According to PBEsol at r2SCAN's lattice, a pair made of a N substitutional on O and a Si substitutional on Hf in monoclinic HfO2 (net charge -1, oxygen site of coordination number 4, defect symmetry C1) has a ⟨d(Si–O)⟩ over 3 O neighbors of the defect Si of 1.692 Å and a N–Si bond length at the defect of 1.767 Å.